Computed values

TASK on r²SCAN geometries predicts that Bi-substituted beta-Ga2O3 (C2/m, Ga-site fraction 1.67%, dopant concentration 6.3×10²⁰ cm⁻³) (periodic array of neutral dopants, site beside 6 O, at the undoped r2SCAN lattice, no spin-orbit coupling) (remark: not checked against measurements) has a calculated mean energy of the Bi s level in the gap (above the valence band edge) of 1.35 eV, a calculated bottom of the Bi s level in the gap (above the valence band edge) of 1.32 eV, a calculated top of the Bi s level in the gap (above the valence band edge) of 1.36 eV, a filling of the Bi s level in the gap of 100 % and a share on Bi of the Bi s level in the gap of 28 %.